DFT results

optB88-vdW//rev-vdW-DF2 predicts that the bond scission of adsorbed SiH3CH3 that gives CH3* and SiH3* on Si-terminated C54-type TiSi2(111) (remark: the same calculation in rev-vdW-DF2 missed its lab check) has a forward activation barrier from the adsorbed reactant of 0.89 eV and an ETS − E(gas-phase reactant) of 0.47 eV. r²SCAN+rVV10//rev-vdW-DF2 predicts that the reaction star-C4* → CCC* + C* on Co/Si-terminated CoSi(100) (star-C4: three bare carbon atoms around a fourth) (remark: the same calculation in rev-vdW-DF2 missed its lab check; the slab's lower magnetic state isn't used) has a forward activation barrier from the adsorbed reactant of 1.49 eV.